{"compound": "LaZrCu", "space_group": "Cmcm", "system": "(001) surface, 7.4 Å film", "method": "BLYP", "electronic DOS in a window of about ±0.2 eV centered on the Fermi energy [states/eV per atom]": 1.404}
{"compound": "SrRhGe3(100)", "space_group": "I4mm", "system": "thickness t = 4.4 Å", "method": "HISS", "electronic DOS in a window of about ±0.2 eV centered on the Fermi energy [states/eV per atom]": 0.475}
{"compound": "PtAu3", "system": "(11-20)-cut slab, t_film ≈ 7 Å, surface ∥ parent {110}_cubic", "method": "GGA-PBEsol", "remark": "doubtful", "electronic DOS in a window of about ±0.2 eV centered on the Fermi energy [states/eV per atom]": 0.508}
{"compound": "YIr2B2", "space_group": "Fddd", "method": "GGA-PBEsol", "electronic DOS in a window of about ±0.2 eV centered on the Fermi energy [states/eV per atom]": 0.469}
{"compound": "IrCu2", "space_group": "P-3m1", "system": "(0001) surface, 6.3 Å film", "method": "r2SCAN meta-GGA", "electronic DOS in a window of about ±0.2 eV centered on the Fermi energy [states/eV per atom]": 0.867}
{"compound": "Rh2CuAl", "space_group": "Fm-3m", "system": "(110) surface, 6.3 Å film", "method": "r²SCAN+D3(BJ)", "electronic DOS in a window of about ±0.2 eV centered on the Fermi energy [states/eV per atom]": 0.838}
{"compound": "Hf6Zn7(10-11)", "space_group": "R-3m", "system": "thickness t = 13.3 Å", "method": "GGA-PBEsol", "electronic DOS in a window of about ±0.2 eV centered on the Fermi energy [states/eV per atom]": 0.944}
{"compound": "HfAgCuIn", "system": "(110)-cut slab, thickness ≈ 14 Å, Li substituted for the outermost Ag", "method": "r2SCAN meta-GGA", "remark": "doubtful", "electronic DOS in a window of about ±0.2 eV centered on the Fermi energy [states/eV per atom]": 0.428}